Computed values

Calculations on substitutional Mg at a lattice site 0.8 Å below the stepped Ru(10-15) surface with rev-vdW-DF2 (remark: this method missed its lab check on pure metals) yield a substitution energy of Mg for Ru relative to bulk Mg and bulk Ru of -0.92 eV and a seg. energy (ref. like site at depth 3.9 Å, negative favors this site) of -1.39 eV.
Calculations on the reaction SiH3N(CH3)2* → N(CH3)2* + SiH3* on Si-terminated CoSi2(111) precovered with 2.7 Me-amd per nm² (1.49 nm² cell, Me-amd: N,N'-dimethylacetamidinate) with RPBE//rev-vdW-DF2 (remark: the layer has a lower arrangement that the search missed; the layer rearranges into a higher form than its reference, and a lower one may exist; only an estimate, as no saddle converged; it binds differently on the clean surface; the clean surface's cell may differ in width; the clean surface's value is doubtful) yield a transition-state destabilization relative to the clean surface, both energies referenced to the gas (positive = less stable) of 2.12 eV.